DFT results

1. amorphous gallium-zinc oxide (5:1 Ga:Zn), O atom (bonded to 3 Ga at 1.84 to 2.10 Å), no defects, quench #7: LAK on r2SCAN geometries (remark: such values missed their lab check; a learned potential made the glass) C_Q(¹⁷O) 6.13 MHz
2. amorphous In-Ga-Zn oxide (In:Ga:Zn = 4:1:1), O atom (bonded to 1 In and 3 Zn; 2.76 Å from the defect) at an O vacancy (charge 0; the missing O was bonded to 3 In and 2 Zn; nearest metals In at 1.5 Å, In at 2.3 Å, In at 2.4 Å, Zn at 2.4 Å and Zn at 2.5 Å): HSE06 on r2SCAN geometries (remark: such values missed their lab check; a learned potential made the glass) C_Q(¹⁷O) 2.54 MHz
3. amorphous In-Ga oxide (In:Ga = 1:5), O atom (bonded to 3 Ga; 3.33 Å from the defect) at interstitial H (charge +1; as a hydroxyl; nearest metals Ga at 2.5 Å, Ga at 2.6 Å, In at 2.8 Å, Ga at 2.8 Å and In at 2.9 Å): LAK on r2SCAN geometries (remark: such values missed their lab check; a learned potential made the glass) C_Q(¹⁷O) 5.28 MHz
4. amorphous phase of In-Ga-Zn-O with 3:1:2 cation stoichiometry, O atom (bonded to 4 In; 3.95 Å from the defect) at interstitial H (charge -1; as H on metal; nearest metals Zn at 1.7 Å, In at 1.8 Å, In at 2.8 Å, In at 2.8 Å and Ga at 3.4 Å): LAK on r2SCAN geometries (remark: such values missed their lab check; a learned potential made the glass; usually not the lowest form at this charge) C_Q(¹⁷O) 3.28 MHz
5. amorphous indium-gallium oxide (1:2 In:Ga), O atom (bonded to 3 Ga; 3.55 Å from the defect) at an O vacancy holding one H (charge +1; as H on metal; the missing O was bonded to 1 In and 2 Ga; nearest metals Ga at 1.9 Å, In at 2.2 Å, Ga at 2.3 Å, Ga at 3.1 Å and Ga at 3.7 Å): DFT-r2SCAN (remark: such values missed their lab check; a learned potential made the glass) C_Q(¹⁷O) 4.13 MHz, quadrupolar asymmetry parameter η_Q 0.76
6. amorphous indium-gallium oxide (3:1 In:Ga), O atom (bonded to 3 In and 1 Ga at 1.91 to 2.25 Å), no defects, quench #8: r2SCAN with semicore states (remark: such values missed their lab check; a learned potential made the glass) C_Q(¹⁷O) -2.42 MHz
7. amorphous In2O3 (a-In2O3), O atom (bonded to 4 In at 2.15 to 2.32 Å), no defects, quench #7: LAK on r2SCAN geometries (remark: such values missed their lab check; a learned potential made the glass) C_Q(¹⁷O) -1.53 MHz
8. amorphous phase of In-Ga-Zn-O with 1:4:1 cation stoichiometry, O atom (bonded to 2 Ga and 1 Zn at 1.81 to 2.07 Å), no defects, quench #3: LAK on r2SCAN geometries (remark: such values missed their lab check; a learned potential made the glass) C_Q(¹⁷O) 5.61 MHz
9. amorphous In-Ga-Zn oxide (In:Ga:Zn = 2:1:3), O atom (bonded to 2 In and 2 Zn at 1.98 to 2.23 Å), defect-free, quenched sample 3: r2SCAN with semicore states (remark: such values missed their lab check; a learned potential made the glass) C_Q(¹⁷O) -2.54 MHz
10. amorphous indium-zinc oxide (5:1 In:Zn), O atom (bonded to 2 In and 2 Zn at 1.97 to 2.27 Å), no defects, quench #3: r2SCAN with semicore states (remark: such values missed their lab check; a learned potential made the glass) C_Q(¹⁷O) -2.57 MHz
11. amorphous phase of In-Ga-Zn-O with 2:3:1 cation stoichiometry, O atom (bonded to 1 In and 2 Ga; 2.53 Å from the defect) at an O vacancy (charge +2; the missing O was bonded to 2 In and 1 Ga; nearest metals In at 1.7 Å, Ga at 2.1 Å, In at 2.5 Å, Ga at 2.8 Å and Zn at 3.0 Å): LAK on r2SCAN geometries (remark: such values missed their lab check; a learned potential made the glass; includes a lasting rearrangement of the glass) C_Q(¹⁷O) 6.32 MHz
12. amorphous In-Ga-Zn oxide (In:Ga:Zn = 1:2:1), O atom (bonded to 1 In and 2 Ga; 3.77 Å from the defect) at an O vacancy holding two H (charge 0; as two H on metals; the missing O was bonded to 2 Ga and 1 Zn; nearest metals Zn at 1.7 Å, Ga at 1.9 Å, Ga at 2.1 Å, Ga at 3.1 Å and Zn at 3.3 Å): DFT-r2SCAN (remark: such values missed their lab check; a learned potential made the glass) C_Q(¹⁷O) 5.17 MHz, quadrupolar asymmetry parameter η_Q 0.82
13. amorphous indium-gallium oxide (1:1 In:Ga), O atom (of a hydroxyl; neighbours In at 2.09 Å (which has 6 O), In at 2.23 Å (5 O); H at 0.980 Å; 0.98 Å from the defect) at interstitial H (charge -1; as a hydroxyl; nearest metals Ga at 2.4 Å, In at 2.5 Å, In at 2.6 Å, Ga at 2.6 Å and Ga at 2.8 Å): HSE06 on r2SCAN geometries (remark: such values missed their lab check; a learned potential made the glass; it may ionize in a larger cell; metals trap two of the electrons, and in HSE06 such forms are almost never as stable as charge +1; includes a lasting rearrangement of the glass; the sign means little, as η is near 1) C_Q(¹⁷O) 4.81 MHz, quadrupolar asymmetry parameter η_Q 0.88
14. amorphous In-Ga-Zn oxide (In:Ga:Zn = 3:2:1), O atom (bonded to 2 In and 2 Ga; 3.13 Å from the defect) at an O vacancy holding one H (charge +1; as H on metal; the missing O was bonded to 1 In, 1 Ga and 1 Zn; nearest metals Ga at 1.8 Å, In at 2.1 Å, Zn at 2.3 Å, Ga at 3.1 Å and In at 3.7 Å): LAK on r2SCAN geometries (remark: such values missed their lab check; a learned potential made the glass) C_Q(¹⁷O) -2.89 MHz
15. amorphous In-Ga-Zn oxide (In:Ga:Zn = 1:3:2), O atom (bonded to 1 Ga and 3 Zn; 3.06 Å from the defect) at interstitial H (charge -1; as a hydroxyl; nearest metals Ga at 2.3 Å, Zn at 2.4 Å, Zn at 2.7 Å, In at 2.8 Å and Ga at 2.8 Å): LAK on r2SCAN geometries (remark: such values missed their lab check; a learned potential made the glass; metals trap two of the electrons, and in HSE06 such forms are almost never as stable as charge +1; includes a lasting rearrangement of the glass) C_Q(¹⁷O) 2.16 MHz
16. amorphous In-Ga oxide (In:Ga = 2:1), O atom (bonded to 3 In and 1 Ga at 1.97 to 2.22 Å), defect-free, quenched sample 3: r2SCAN with semicore states (remark: such values missed their lab check; a learned potential made the glass) C_Q(¹⁷O) 1.61 MHz
17. amorphous Ga-Zn oxide (Ga:Zn = 1:1), O atom (bonded to 2 Ga and 1 Zn at 1.81 to 1.93 Å), defect-free, quenched sample 5: LAK on r2SCAN geometries (remark: such values missed their lab check; a learned potential made the glass) C_Q(¹⁷O) 5.20 MHz
18. amorphous gallium-zinc oxide (2:1 Ga:Zn), O atom (bonded to 2 Ga and 1 Zn at 1.85 to 2.02 Å), no defects, quench #6: LAK on r2SCAN geometries (remark: such values missed their lab check; a learned potential made the glass) C_Q(¹⁷O) 4.91 MHz
19. amorphous phase of In-Ga-Zn-O with 2:1:2 cation stoichiometry, O atom (bonded to 1 In, 1 Ga and 1 Zn; to 1 In, 1 Ga and 2 Zn without the defect; 2.80 Å from the defect) at an O vacancy (charge +2; the missing O was bonded to 2 In, 1 Ga and 1 Zn; nearest metals Ga at 2.1 Å, Zn at 2.4 Å, In at 2.4 Å, In at 2.7 Å and Ga at 3.0 Å): DFT-r2SCAN (remark: such values missed their lab check; a learned potential made the glass; includes a lasting rearrangement of the glass) C_Q(¹⁷O) 3.81 MHz, quadrupolar asymmetry parameter η_Q 0.76
20. amorphous Ga2O3, O atom (bonded to 3 Ga at 1.84 to 1.89 Å) (the 2nd highest in coupling of 4 such), defect-free, quenched sample 5: LAK on r2SCAN geometries (remark: such values missed their lab check; a learned potential made the glass) C_Q(¹⁷O) 5.58 MHz
21. amorphous indium-zinc oxide (1:2 In:Zn), O atom (bonded to 1 In and 3 Zn; 2.85 Å from the defect) at an O vacancy holding two H (charge 0; as two H on metals; the missing O was bonded to 1 In and 3 Zn; nearest metals Zn at 1.8 Å, In at 1.8 Å, Zn at 2.2 Å, Zn at 2.7 Å and In at 3.2 Å): HSE06 on r2SCAN geometries (remark: such values missed their lab check; a learned potential made the glass) C_Q(¹⁷O) 2.57 MHz
22. amorphous InGaZnO4 (cooled at 270 K/ps), O atom (bonded to 2 In and 1 Ga; 3.28 Å from the defect) at an O vacancy with one H 3.0 Å away (charge -1; as H on metal; the missing O was bonded to 1 In, 1 Ga and 1 Zn; the metals nearest to the vacant site are Zn at 1.6 Å, In at 2.0 Å, Ga at 2.5 Å, Zn at 3.1 Å and Zn at 3.5 Å): DFT-r2SCAN (remark: such values missed their lab check; a learned potential made the glass; it may ionize in a larger cell; metals trap two of the electrons, and in HSE06 such forms are almost never as stable as charge +1; includes a lasting rearrangement of the glass) C_Q(¹⁷O) 4.26 MHz, quadrupolar asymmetry parameter η_Q 0.25
23. amorphous phase of In-Ga-Zn-O with 1:3:6 cation stoichiometry, O atom (bonded to 1 In, 2 Ga and 1 Zn at 1.90 to 2.24 Å), no defects, quench #5: LAK on r2SCAN geometries (remark: such values missed their lab check; a learned potential made the glass) C_Q(¹⁷O) 1.74 MHz
24. amorphous indium-zinc oxide (2:1 In:Zn), O atom (bonded to 1 In and 3 Zn; 2.57 Å from the defect) at interstitial H (charge +1; as a hydroxyl; nearest metals Zn at 2.4 Å, Zn at 2.6 Å, In at 2.7 Å, In at 2.9 Å and In at 2.9 Å): LAK on r2SCAN geometries (remark: such values missed their lab check; a learned potential made the glass) C_Q(¹⁷O) -2.83 MHz